| Crystal | Space group | System | Functional | Remark | Result |
|---|---|---|---|---|---|
| Na<sub>3</sub>BiS<sub>4</sub> | I-42m, #121 | - | rev-vdW-DF2 | - | atomic volume 30.4 Å3/atom |
| TiSTe | P-6m2, #187 | external pressure of 4.5 GPa | rVV10 | - | density of states N(E) averaged over approximately E<sub>F</sub> ± 0.2 eV 0.837 states/eV per atom; spin polarization around the Fermi energy 24.42 %; largest atomic spin magnetic moment 0.188 Bohr magnetons |
| Rb2K2BeAsP | R3m | - | PET-OMAD-S (machine-learned potential) | - | S-wave velocity of the polycrystalline material 1.517 km s⁻¹; elastic Debye temperature θ<sub>D</sub> 156.0 K |
| NaLiCdO<sub>2</sub> | P3m1, #156 | under biaxial strain of -1.5% in the (11-20) plane | r2SCANh | - | theoretical minimum direct band gap 2.283 eV |
| NiAu<sub>3</sub>In<sub>2</sub> | P-3m1, #164 | - | DFT (LDA) | - | min. optical phonon freq. at Γ (imag. as negative) 22.76 1/cm |
| BeSe | P4/nmm | +1% uniaxial strain along [100] | r2SCAN+D3(BJ) | - | atomic volume 18.5 Å3/atom |
| TaNbCo6Al4 | I4/mmm | -2.25% biaxial strain in the (001) plane, other dimensions held | AM05 | - | density of states N(E) averaged over approximately E<sub>F</sub> ± 0.4 eV 0.535 states/eV per atom |
| Y<sub>2</sub>AgCu | P4/mmm, #123 | - | hybrid DFT (HSE06) | - | enthalpy of formation -0.29 eV per atom |
| As<sub>4</sub>SeS<sub>3</sub>Br<sub>4</sub> | Cm, #8 | - | DFT (LDA) | doubtful: the cell and its end members may not have kept one structure | ΔH<sub>mix</sub> relative to AsSeBr (P21/m) and AsSBr (P21/m) 0.987 meV/atom |
| CdHg<sub>2</sub>In<sub>3</sub>Sb<sub>3</sub>O<sub>3</sub> | Cm, #8 | - | DFT (r2SCAN) | - | atomic volume 30.4 Å3/atom |
| CoGe2 | Cmce | -0.75% biaxial strain in the (001) plane | DFT (r2SCAN) | - | longest Ge–X distance (X = first-shell neighbor) 2.998 angstrom; ε<sub>⊥</sub> (normal to the (001) plane) 0.485 % |
| CoAlSb | F-43m, #216 | - | SevenNet-l3i5 (machine-learned potential) | - | B<sub>0</sub> 120 GPa |
| BaSrCa2P2O | I4mm | - | MACE-MPA-0 (machine-learned potential) | - | atomic volume 24.9 Å3/atom |
| CrCo<sub>8</sub> | I4/mmm, #139 | - | optB88-vdW | doubtful | net magnetization 0.91 μ_B/atom |
| PtPd<sub>6</sub>Ag | Fm-3m, #225 | with the lattice vectors of PtPd<sub>6</sub>Cu | DFT (PBEsol) | - | electron-phonon interaction constant lambda 0.262; electron mean free path at 300 K 8.619 nm |
| Sr<sub>2</sub>PdGa<sub>3</sub> | P-6m2, #187 | - | DFT (PBEsol) | - | enthalpy of formation -0.57 eV per atom |